Crystal  Space group  Functional  Remark  Result
hexagonal Mo3ZrHf2N6  #189  PET-OMat-S (machine-learned potential)  -  G_Hill 174.9 GPa; aggregate Young's modulus Y (VRH) 438.0 GPa; stiffness matrix element C11 514.9 GPa; stiffness matrix element C12 159.2 GPa; stiffness matrix element C13 179.7 GPa; stiffness matrix element C33 589.4 GPa
tetragonal ordered Cd0.25Hg0.75Se  #121  PET-OMat-S (machine-learned potential)  -  G_Hill 14.69 GPa; aggregate Young's modulus Y (VRH) 39.40 GPa; stiffness matrix element C11 52.13 GPa; stiffness matrix element C12 36.06 GPa; stiffness matrix element C13 35.91 GPa; stiffness matrix element C33 52.08 GPa
monoclinic GaSr2SbP  #11  MACE-MPA-0 (machine-learned potential)  -  G_Hill 16.84 GPa; aggregate Young's modulus Y (VRH) 42.98 GPa; Poisson's ratio (Voigt–Reuss–Hill average) 0.276; polycrystalline longitudinal sound velocity 3.544 km/s; isotropic aggregate V_S 1.971 km/s; θ_D from the mean sound velocity 209.2 K
orthorhombic Cu4Co2Al3Ti  #38  MACE-MPA-0 (machine-learned potential)  -  G_Hill 66.29 GPa; aggregate Young's modulus Y (VRH) 173.4 GPa; highest Γ-point phonon frequency of the simulation cell 331.1 cm^-1; enthalpy of mixing ΔH_mix from the I4/mmm end members Ti2CoCu2 and Al2CoCu2 -34.04 meV/atom; Poisson's ratio (Voigt–Reuss–Hill average) 0.308; polycrystalline longitudinal sound velocity 5.998 km/s
monoclinic CdZn3Pt4La3  #8  PET-OMAD-S (machine-learned potential)  -  G_Hill 16.80 GPa; aggregate Young's modulus Y (VRH) 47.58 GPa; highest Γ-point phonon frequency of the simulation cell 185.1 cm^-1; enthalpy of mixing ΔH_mix from the Immm end members La3Pt4Zn4 and La3Pt4Cd4 2.420 meV/atom; Poisson's ratio (Voigt–Reuss–Hill average) 0.416; polycrystalline longitudinal sound velocity 3.252 km/s
tetragonal CuAuPt4Co2  #99  SevenNet-l3i5 (machine-learned potential)  -  G_Hill 56.35 GPa; aggregate Young's modulus Y (VRH) 152.8 GPa; stiffness matrix element C11 307.8 GPa; stiffness matrix element C12 100.0 GPa; stiffness matrix element C13 149.9 GPa; stiffness matrix element C33 195.9 GPa
FeCoNi3  Cm  MACE-MPA-0 (machine-learned potential)  -  G_Hill 96.13 GPa; aggregate Young's modulus Y (VRH) 248.1 GPa; highest Γ-point phonon frequency of the simulation cell 241.2 cm^-1; enthalpy of mixing ΔH_mix from the C2/m end members Fe2Ni3 and Co2Ni3 -11.12 meV/atom; Poisson's ratio (Voigt–Reuss–Hill average) 0.291; polycrystalline longitudinal sound velocity 6.132 km/s
monoclinic In2Ga6As2Bi3Sb3  #5  PET-OMAD-S (machine-learned potential)  -  G_Hill 21.12 GPa; aggregate Young's modulus Y (VRH) 54.91 GPa; highest Γ-point phonon frequency of the simulation cell 221.0 cm^-1; enthalpy of mixing ΔH_mix from the Pmm2 end members InGa3AsSb3 and InGa3AsBi3 3.159 meV/atom; Poisson's ratio (Voigt–Reuss–Hill average) 0.300; polycrystalline longitudinal sound velocity 3.426 km/s
rhombohedral ZrBiLaSrO6  #146  SevenNet-l3i5 (machine-learned potential)  -  G_Hill 35.36 GPa; aggregate Young's modulus Y (VRH) 92.35 GPa; stiffness matrix element C11 163.3 GPa; stiffness matrix element C12 91.39 GPa; stiffness matrix element C13 43.26 GPa; stiffness matrix element C33 88.99 GPa
Fe2Hf3Si4  C2/m  MACE-MPA-0 (machine-learned potential)  -  G_Hill 94.56 GPa; aggregate Young's modulus Y (VRH) 237.5 GPa; Poisson's ratio (Voigt–Reuss–Hill average) 0.256; polycrystalline longitudinal sound velocity 5.541 km/s; isotropic aggregate V_S 3.174 km/s; θ_D from the mean sound velocity 426.4 K
monoclinic Pt4Co3W2  #12  PET-OMat-S (machine-learned potential)  -  G_Hill 109.5 GPa; aggregate Young's modulus Y (VRH) 285.5 GPa; Poisson's ratio (Voigt–Reuss–Hill average) 0.304; polycrystalline longitudinal sound velocity 4.715 km/s; isotropic aggregate V_S 2.503 km/s; θ_D from the mean sound velocity 345.6 K
monoclinic CoCu4Si2S7  #5  PET-OMat-S+D3(BJ) (machine-learned potential)  not the ground state  G_Hill 33.09 GPa; aggregate Young's modulus Y (VRH) 88.15 GPa; Poisson's ratio (Voigt–Reuss–Hill average) 0.332; polycrystalline longitudinal sound velocity 5.653 km/s; isotropic aggregate V_S 2.835 km/s; θ_D from the mean sound velocity 367.4 K